Calculated properties

Task: estimate the r2SCAN+rVV10 result for Gd-substituted m-phase Hf₀.₅Zr₀.₅O₂ (P21/c) with a Gd cation fraction of 6.25% and a compensating O-vacancy fraction of 1.56% (clamped to the polar phase's (111) plane at +3% biaxial strain, in its own lowest orientation, one quasi-random Hf15Zr15Gd2O63 cell).
Answer: ECN(O) 3.3 and average bond length lav of O 2.136 Å